Computed values

We ran DFT (PBEsol) on trigonal ordered Ga0.75Al0.25As0.5Sb0.5 (P3m1, no. 156) and found that its shear modulus (VRH average) is 33.70 GPa, its VRH-averaged elastic modulus E is 85.03 GPa, its elastic stiffness coefficient c11 is 108.0 GPa, its elastic stiffness coefficient c12 is 40.61 GPa, its elastic stiffness coefficient c13 is 27.41 GPa and its elastic stiffness coefficient c33 is 128.5 GPa.
When rhombohedral ordered Mg0.5Cd0.25Zn0.25Te (R3m, no. 160) is calculated with PET-OMAD-S (machine-learned potential), the shear modulus (VRH average) is 21.23 GPa, the VRH-averaged elastic modulus E is 56.13 GPa, the elastic stiffness coefficient c11 is 74.12 GPa, the elastic stiffness coefficient c12 is 43.51 GPa, the elastic stiffness coefficient c13 is 39.09 GPa and the elastic stiffness coefficient c33 is 82.18 GPa.
When cubic ordered RuGa0.5Al0.5 (Fm-3m, no. 225) is calculated with PET-OMAD-S (machine-learned potential), the shear modulus (VRH average) is 93.20 GPa, the VRH-averaged elastic modulus E is 243.1 GPa, the elastic stiffness coefficient c11 is 295.0 GPa, the elastic stiffness coefficient c12 is 162.8 GPa, the elastic stiffness coefficient c44 is 117.3 GPa and the Voigt-Reuss-Hill Poisson ratio ν_VRH is 0.304.
When orthorhombic Ag1 Eu1 Mg2 (Cmcm, no. 63) is calculated with PET-OMat-S (machine-learned potential), the shear modulus (VRH average) is 17.21 GPa, the VRH-averaged elastic modulus E is 44.29 GPa, the highest Γ-point phonon frequency of the simulation cell is 220.6 cm⁻¹, the Voigt-Reuss-Hill Poisson ratio ν_VRH is 0.286, the polycrystalline P-wave velocity is 3.401 km s⁻¹ and the vt (polycrystal) is 1.860 km s⁻¹.
When rhombohedral Ni1 Sc1 (R-3m, no. 166) is calculated with PET-OMAD-S (machine-learned potential), the shear modulus (VRH average) is 46.70 GPa, the VRH-averaged elastic modulus E is 122.8 GPa, the elastic stiffness coefficient c11 is 160.4 GPa, the elastic stiffness coefficient c12 is 85.93 GPa, the elastic stiffness coefficient c44 is 54.33 GPa and the Voigt-Reuss-Hill Poisson ratio ν_VRH is 0.315.
When In4AlAs4Sb (R3m) is calculated with PET-MAD-S 1.6+D3(BJ) (machine-learned potential), the shear modulus (VRH average) is 24.14 GPa, the VRH-averaged elastic modulus E is 63.33 GPa, the elastic stiffness coefficient c11 is 94.37 GPa, the elastic stiffness coefficient c12 is 39.94 GPa, the elastic stiffness coefficient c13 is 33.62 GPa and the elastic stiffness coefficient c33 is 101.0 GPa.
We ran PET-MAD-S 1.6 (machine-learned potential) on KBaBi (F-43m) and found that its shear modulus (VRH average) is 10.20 GPa, its VRH-averaged elastic modulus E is 25.88 GPa, its elastic stiffness coefficient c11 is 36.72 GPa, its elastic stiffness coefficient c12 is 9.57 GPa, its elastic stiffness coefficient c44 is 8.42 GPa and its highest Γ-point phonon frequency of the simulation cell is 112.3 cm⁻¹.
We ran PET-OMat-S (machine-learned potential) on InNi2Si2 (I4/mmm) and found that its shear modulus (VRH average) is 8.76 GPa, its VRH-averaged elastic modulus E is 25.61 GPa, its elastic stiffness coefficient c11 is 130.6 GPa, its elastic stiffness coefficient c12 is 90.09 GPa, its elastic stiffness coefficient c13 is 95.08 GPa and its elastic stiffness coefficient c33 is 174.4 GPa.
When cubic Ge1 O8 Sr6 (Fm-3m, no. 225) is calculated with PET-OMat-S+D3(BJ) (machine-learned potential), the shear modulus (VRH average) is 56.11 GPa, the VRH-averaged elastic modulus E is 139.8 GPa, the elastic stiffness coefficient c11 is 176.4 GPa, the elastic stiffness coefficient c12 is 49.33 GPa, the elastic stiffness coefficient c44 is 51.66 GPa and the Voigt-Reuss-Hill Poisson ratio ν_VRH is 0.246.
When orthorhombic Ag1 Au1 Rh1 Sc1 (Pmmm, no. 47) is calculated with PET-MAD-S 1.6 (machine-learned potential), the shear modulus (VRH average) is 53.68 GPa, the VRH-averaged elastic modulus E is 142.1 GPa, the Voigt-Reuss-Hill Poisson ratio ν_VRH is 0.323, the polycrystalline P-wave velocity is 4.265 km s⁻¹, the vt (polycrystal) is 2.179 km s⁻¹ and the θD^el is 284.8 K.
When orthorhombic ordered Zn0.75Hg0.25S0.75Se0.25 (Amm2, no. 38) is calculated with MACE-MPA-0 (machine-learned potential), the shear modulus (VRH average) is 25.15 GPa, the VRH-averaged elastic modulus E is 66.41 GPa, the highest Γ-point phonon frequency of the simulation cell is 301.5 cm⁻¹, the Voigt-Reuss-Hill Poisson ratio ν_VRH is 0.320, the polycrystalline P-wave velocity is 4.266 km s⁻¹ and the vt (polycrystal) is 2.195 km s⁻¹.
When Mo4SiC2P (P-6m2) is calculated with PET-OMAD-S (machine-learned potential), the shear modulus (VRH average) is 81.48 GPa, the VRH-averaged elastic modulus E is 217.1 GPa, the elastic stiffness coefficient c11 is 269.5 GPa, the elastic stiffness coefficient c12 is 140.2 GPa, the elastic stiffness coefficient c13 is 223.6 GPa and the elastic stiffness coefficient c33 is 357.9 GPa.
When tetragonal Mn1 V2 (I4/mmm, no. 139) is calculated with PET-OMat-S (machine-learned potential), the shear modulus (VRH average) is 89.87 GPa, the VRH-averaged elastic modulus E is 236.3 GPa, the elastic stiffness coefficient c11 is 377.3 GPa, the elastic stiffness coefficient c12 is 133.7 GPa, the elastic stiffness coefficient c13 is 134.9 GPa and the elastic stiffness coefficient c33 is 354.1 GPa.
We ran PET-OMat-S (machine-learned potential) on trigonal As2 Ca1 Lu1 Ni2 (P-3m1, no. 164) and found that its shear modulus (VRH average) is 42.00 GPa, its VRH-averaged elastic modulus E is 108.6 GPa, its elastic stiffness coefficient c11 is 175.0 GPa, its elastic stiffness coefficient c12 is 91.96 GPa, its elastic stiffness coefficient c13 is 45.45 GPa and its elastic stiffness coefficient c33 is 111.1 GPa.
When monoclinic Br2 Cl2 O1 Rb1 V1 (C2, no. 5) is calculated with PET-OMat-S (machine-learned potential) (remark: doubtful: it relaxed to a cell whose proportions differ from the given one's by over 8%), the shear modulus (VRH average) is 3.01 GPa, the VRH-averaged elastic modulus E is 7.47 GPa, the highest Γ-point phonon frequency of the simulation cell is 999.0 cm⁻¹, the energy relative to the composition-weighted average of RbVOBr4 and RbVOCl4 in their C2 forms is 1.504 meV per atom, the Voigt-Reuss-Hill Poisson ratio ν_VRH is 0.241 and the polycrystalline P-wave velocity is 1.800 km s⁻¹.
We ran PET-OMat-S (machine-learned potential) on Sc2AlP (Cmcm) and found that its shear modulus (VRH average) is 46.15 GPa, its VRH-averaged elastic modulus E is 116.1 GPa, its Voigt-Reuss-Hill Poisson ratio ν_VRH is 0.258, its polycrystalline P-wave velocity is 6.787 km s⁻¹, its vt (polycrystal) is 3.877 km s⁻¹ and its θD^el is 472.6 K.